Computed values

We ran DFT (PBEsol) on ZnPbSSe (P3m1) and found that its volume is 26.9 Å³/atom. We ran CHGNet 0.3.0 (machine-learned potential) on Ga2CaP2 (P63/mmc) (biaxially strained by +0.8% in the (0001) plane) and found that its volume is 21.3 Å³/atom.